| crystal | space group | functional | remark | energy above hull (E_hull) [meV/atom] | crystal density [g/cm3] |
|---|---|---|---|---|---|
| Cs1 S2 Sm1 | R-3m, no. 166 | r2SCAN+rVV10 | 4f levels left out | 0.0 | 4.82 |